Computed values

compound & theory & remark & log10 of the upper limit to the rate constant in s⁻¹ at 300 °C in 100 Pa of N$_{2}$ \\
\hline
the gas-phase reaction ZrCl3 → ZrCl2 + Cl & a collision-limit estimate on CCSD(T)//PBE0-D3(BJ) with Lindemann falloff & not checked against measurements; a ground state's spin is unsure & -32.1 \\
gas-phase reaction NiO → Ni + O & a collision-limit estimate on CCSD(T)//PBE0-D3(BJ) with Lindemann falloff & not checked against measurements; a large T1 diagnostic; the program warned about an electronic state; a ground state's spin is unsure & -25.7 \\
gas-phase reaction Al(CH3CH(CH2)CH3)2(MeCp) → Al(CH3CH(CH2)CH3)(CH3CHCH2)(MeCp) + CH3 & a collision-limit estimate on ωB97M(2)//PBE0-D3(BJ) with Lindemann falloff & not checked against measurements & -12.1 \\
the gas-phase reaction NbI4 → NbI3 + I & a collision-limit estimate on ωB97M(2)//PBE0-D3(BJ) with Lindemann falloff & not checked against measurements & -9.5 \\
gas-phase reaction CF4 → CF3 + F & a collision-limit estimate on r2SCAN-D4//PBE0-D3(BJ) with Lindemann falloff & not checked against measurements & -31.8 \\
gas-phase reaction MoCp(CO)2(NO) → MoCp(CO)2 + NO & a collision-limit estimate on CCSD(T)//PBE0-D3(BJ) with Lindemann falloff & not checked against measurements; a ground state's spin is unsure & -12.9 \\
gas-phase reaction CH3NCHC(CH2)OH → CH2C(OH)CHN + CH3 & a collision-limit estimate on ωB97M(2)//PBE0-D3(BJ) with Lindemann falloff & not checked against measurements & -12.0 \\
gas-phase reaction IrF5 → IrF4 + F & a collision-limit estimate on CCSD(T)//PBE0-D3(BJ) with Lindemann falloff & not checked against measurements & -0.1 \\